Calculated properties

[PBEsol on r2SCAN+rVV10 geometries] CaTiO3 in the perovskite structure with 6 Ba and 6 Zr substituting for Ca and Ti, respectively, per 8 f.u., one SQS supercell relaxed to zero stress, P1 symmetry, pseudocubic a ≤ b ≤ c (remark: not checked against measurements): average Born effective charge of O along the a axis = -2.93 e, site-averaged b-axis Born effective charge of oxygen = -2.94 e, mean Born effective charge Z*cc of O = -2.81 e